When a Mg-on-B substitution (Mg(B)) in cubic BAs (space group F-43m) is calculated with DFT (r2SCAN) (remark: this charge state isn't settled), the on-site magnetic moment of Mg in the 0 charge state, integrated over the PAW sphere is 0.03 μ_B.
We ran DFT (r2SCAN) on Mg on Ta's site in ferroelectric LiTaO3 (space group R3c) (remark: the spin is unsure; this charge state isn't settled) and found that its on-site magnetic moment of Mg in the +3 charge state, integrated over the PAW sphere is -0.01 μ_B and its on-site magnetic moment of Mg in the 0 charge state, integrated over the PAW sphere is 0.00 μ_B.